Computed values

Task: estimate the DFT (PBEsol) result for FeMo2 [P-3m1, no. 164] (P-3m1 site ordering, fraction of unlike pairs = 50%).
Answer: density of states within about 0.4 eV of the Fermi level 0.790 states/eV per atom, spin polarisation near the Fermi level 13.27 %, largest spin moment on one atom 2.306 μB and energy relative to the P-3m1 order with 67% unlike pairs -11.36 meV/atom

Q: What does DFT (r2SCAN) give for W3VS6Se2 [P3m1]?
A: The density of states within about 0.4 eV of the Fermi level is 0.129 states/eV per atom, the spin polarisation near the Fermi level is -37.09 % and the largest spin moment on one atom is 0.959 μB.